According to HSE, Sr<sub>2</sub>TiIrO<sub>6</sub> (C2/m, #12) has a calculated band gap of 0.00 eV. According to r²SCAN, Zr<sub>4</sub>AuAlN<sub>2</sub> (P-6m2, #187) has a ⟨ε<sub>2</sub>^inter⟩ (800–2500 nm) of 34. According to r2SCAN+U, Bi2CoRhO6 (P21/c) has a Bi 6s contribution to N(E<sub>F</sub>) in states per eV per Bi atom of 0.064, a Bi 6p contribution to N(E<sub>F</sub>) in states per eV per Bi atom of 0.042, a Co 3d contribution to N(E<sub>F</sub>) in states per eV per Co atom of 0.089, a Rh 4d contribution to N(E<sub>F</sub>) in states per eV per Rh atom of 0.96 and an O 2p contribution to N(E<sub>F</sub>) in states per eV per O atom of 0.20. At the r²SCAN level, Ni<sub>2</sub>RhIr (Pmm2, #25) shows a calculated band gap with SOC of 0.00 eV.